binary-encounter-Bethe (BEB) theory on G0W0 levels//ωB97X-D3(BJ) predicts that gaseous InMeBr (name: bromo(methyl)indium) (remark: not checked against measurements) has a Maxwellian electron-impact ionization rate coefficient at T_e = 2 eV of 6.8e-16 m³/s, a Maxwellian electron-impact ionization rate coefficient at T_e = 3 eV of 4.4e-15 m³/s, a Maxwellian electron-impact ionization rate coefficient at T_e = 5 eV of 2.4e-14 m³/s and a Maxwellian electron-impact ionization rate coefficient at T_e = 10 eV of 1e-13 m³/s.
binary-encounter-Bethe (BEB) theory on G0W0 levels//ωB97X-D3(BJ) predicts that gaseous CF3 (name: trifluoromethyl radical) (remark: not checked against measurements) has a Maxwellian electron-impact ionization rate coefficient at T_e = 2 eV of 1.9e-17 m³/s, a Maxwellian electron-impact ionization rate coefficient at T_e = 3 eV of 2.3e-16 m³/s, a Maxwellian electron-impact ionization rate coefficient at T_e = 5 eV of 2.4e-15 m³/s and a Maxwellian electron-impact ionization rate coefficient at T_e = 10 eV of 1.9e-14 m³/s.